Simulation summary

Crystal	Case	Theory	Remark	Result
clean, unfunctionalized surface of amorphous HfO₂	reaction [C6H6N]* + Ru(tmm)(CO)3 → [C6H6N]Ru(tmm)(CO)2* + CO (Ru(tmm)(CO)3 = tricarbonyl(trimethylenemethane)ruthenium) at a full inhibitor layer of aniline (bound by aniline → C6H6N* + H*; 1.7 per nm²), less one molecule per cell,, lateral cell area 1.19 nm², under 10 Pa of gas	transition-state theory on HSE06-D3(BJ)//r2SCAN+rVV10	not checked against measurements; an unconfirmed saddle; one patch of a glass that a learned potential made; the reference layer relaxed to a lower form; with estimated vibrations	log10 of the first-order rate constant for reaction of the adsorbed species, in s⁻¹, at 250 °C -3.2
TiN(111), with a full layer of O in the places of the next N, and H on one O in three	bis(ethylbenzene)molybdenum adsorbed, 1.62 nm² cell	transition-state theory on r2SCAN+rVV10	not checked against measurements	Ea(molecular desorption, 250 °C) in the Arrhenius rate law 1.22 eV; log10(ν_des / s⁻¹) for desorption of the intact molecule at 250 °C 18.5; log10 of the first-order rate constant for molecular desorption in s⁻¹ at 150 °C 4.0; log10 of the first-order rate constant for molecular desorption in s⁻¹ at 250 °C 6.7; log10 of the first-order rate constant for molecular desorption in s⁻¹ at 350 °C 8.6; log10 of the first-order rate constant for molecular desorption in s⁻¹ at 450 °C 9.9
clean W(110) surface	reaction C4H9S* → C4H8 + SH* at a full inhibitor layer of butanethiol (bound by BuSH → C4H9S* + ½ H2; 6.1 per nm²), in-plane cell area 1.48 nm²	r2SCAN+rVV10	this method missed its lab check on layers' densities and losses	activation energy (E_act) 1.78 eV; largest barrier from any local minimum along the path 2.17 eV; reaction energy to the adsorbed products 1.56 eV; reaction energy with products at infinite separation 2.02 eV; energy of desorption of the volatile product 0.46 eV
amorphous SiO2 with 4.1 OH per nm²	reaction O-[C3H9Si]* + Mo(MeCp)(CO)2(NO) → O-Mo(CO)2(NO)* + [C3H9Si]MeCp (Mo(MeCp)(CO)2(NO) = dicarbonyl(methylcyclopentadienyl)(nitrosyl)molybdenum) at a full inhibitor layer of (dimethylamino)trimethylsilane (bound by SiMe3(NMe2) + H* → SiC3H9* + C2H7N; 2.8 per nm²), less one molecule per cell,, 1.45 nm² cell, gas at 10 Pa	transition-state theory on rev-vdW-DF2//r2SCAN+rVV10	not checked against measurements; a higher saddle may lie on the way; an unconfirmed saddle; one patch of a glass that a learned potential made; the slab has a lower form; with estimated vibrations	base-10 logarithm of the per-site net rate in s⁻¹ at 150 °C, assuming no competing reactions -38.9; base-10 logarithm of the per-site net rate in s⁻¹ at 250 °C, assuming no competing reactions -31.7; base-10 logarithm of the per-site net rate in s⁻¹ at 350 °C, assuming no competing reactions -26.8